tetragonal (P42/nmc) phase of ZrO2 doped with Be on 3.12% of cation sites, with 1.56% of the O sites vacant for charge compensation, on a (111) polar-phase template at 0% epitaxial strain, in its own energetically favored orientation, one Zr31BeO63 quasirandom configuration by r²SCAN+rVV10 (remark: not checked against measurements) => average ion-clamped dielectric constant ε_∞ 5.00
tetragonal (P42/nmc) ZrO2 with Ge on 3.12% of the cation sites and Ti on 3.12% of the cation sites, stress-free, one quasi-random Zr30GeTiO64 cell by r²SCAN+rVV10 (remark: not checked against measurements; the cell is held, and may deform if free) => average ion-clamped dielectric constant ε_∞ 5.10
polar orthorhombic (Pca21) HfO2 with Sc on 3.12% of the cation sites and H on 1.56% of the anion sites, stress-free, one quasi-random Hf31ScO63H cell by HSE06 hybrid DFT (remark: not checked against measurements) => average ion-clamped dielectric constant ε_∞ 4.42
Hf0.5Zr0.5O2 in the monoclinic P21/c phase with cation-site fractions of 6.25% Gd and 6.25% Ga and a compensating O-site vacancy fraction of 3.12%, relaxed lattice parameters and positions (zero stress), one Hf14Zr14Gd2Ga2O62 SQS, no configurational averaging by DFT (PBEsol) (remark: not checked against measurements) => average ion-clamped dielectric constant ε_∞ 4.99
polar orthorhombic (Pca21) ZrO2 with Ce on 12.5% of the cation sites, with the dopants filling adjacent cation planes in turn, normal to the polar phase's c axis, stress-free, Zr28Ce4O64 cell by DFT-LDA (remark: not checked against measurements) => average ion-clamped dielectric constant ε_∞ 5.80
tetragonal (P42/nmc) phase of ZrO2 doped with Mg on 3.12% of cation sites, with 1.56% of the O sites vacant for charge compensation, on a (111) polar-phase template at -2% epitaxial strain, in its own energetically favored orientation, one Zr31MgO63 quasirandom configuration by r²SCAN+rVV10 (remark: not checked against measurements) => average ion-clamped dielectric constant ε_∞ 5.02
polar orthorhombic HfO2 with Ce substituting for 37.5% of the cations, relaxed lattice parameters and positions (zero stress), one Hf20Ce12O64 SQS, no configurational averaging by HSE06 hybrid DFT (remark: not checked against measurements; the polar phase is strongly distorted) => average ion-clamped dielectric constant ε_∞ 4.84
tetragonal (P42/nmc) HfO2 co-doped with 6.25 at.% Al and 6.25 at.% Nb (cation basis), relaxed lattice parameters and positions (zero stress), one Hf28Al2Nb2O64 SQS, no configurational averaging by DFT (PBEsol) (remark: not checked against measurements; the tetragonal cell is distorted, and is tetragonal only on average; the cell is held, and may deform if free) => average ion-clamped dielectric constant ε_∞ 5.07
tetragonal P42/nmc Hf0.5Zr0.5O2 with Ti substituting 12.5% of the cations, on a (111) polar-phase template at 0% epitaxial strain, in its own energetically favored orientation, one Hf14Zr14Ti4O64 quasirandom configuration by DFT (PBEsol) (remark: not checked against measurements; the tetragonal cell is distorted, and is tetragonal only on average) => average ion-clamped dielectric constant ε_∞ 5.51
polar Pca2₁ phase of Hf0.5Zr0.5O2 with 6.25 cat.% Ga and F on 3.12% of anion sites, relaxed lattice parameters and positions (zero stress), one Hf15Zr15Ga2O62F2 SQS, no configurational averaging by DFT (PBEsol) (remark: not checked against measurements) => average ion-clamped dielectric constant ε_∞ 5.21
polar orthorhombic Hf0.5Zr0.5O2 with Ce substituting for 9.38% of the cations, relaxed lattice parameters and positions (zero stress), one Zr15Hf14Ce3O64 SQS, no configurational averaging by DFT-LDA (remark: not checked against measurements) => average ion-clamped dielectric constant ε_∞ 5.58
antimony-doped ZrO2, monoclinic P21/c polymorph, 6.25% cation-site substitution, 1.56% of O sites vacant as compensation, relaxed lattice parameters and positions (zero stress), one Zr30Sb2O63 SQS, no configurational averaging by r²SCAN+rVV10 (remark: not checked against measurements) => average ion-clamped dielectric constant ε_∞ 5.02
polar orthorhombic ZrO2 with Ti substituting for 6.25% of the cations, relaxed lattice parameters and positions (zero stress), one Zr30Ti2O64 SQS, no configurational averaging by DFT (PBEsol) (remark: not checked against measurements) => average ion-clamped dielectric constant ε_∞ 5.65
tetragonal P42/nmc Hf0.5Zr0.5O2 with Ce substituting 3.12% of the cations, relaxed lattice parameters and positions (zero stress), one Zr16Hf15CeO64 SQS, no configurational averaging by DFT (PBEsol) (remark: not checked against measurements) => average ion-clamped dielectric constant ε_∞ 5.48
tetragonal P42/nmc ZrO2 co-doped with Gd on 3.12% of cation sites and F on 1.56% of anion sites, relaxed lattice parameters and positions (zero stress), one Zr31GdO63F SQS, no configurational averaging by r²SCAN+rVV10 (remark: not checked against measurements) => average ion-clamped dielectric constant ε_∞ 5.05
tetragonal (P42/nmc) HfO2 with La on 3.12% of the cation sites and Ta on 3.12% of the cation sites, stress-free, one quasi-random Hf30LaTaO64 cell by HSE06 hybrid DFT (remark: not checked against measurements; the tetragonal cell is distorted, and is tetragonal only on average) => average ion-clamped dielectric constant ε_∞ 4.44